Computed values

rhombohedral W<sub>2</sub>MoN<sub>3</sub> [R32] (R32 order with 58% unlike pairs) was studied in PBE (remark: doubtful: it includes the strain energy of another functional's geometry), where its energy relative to the R32 ordering with 67% unlike pairs equals -2.414 meV/atom.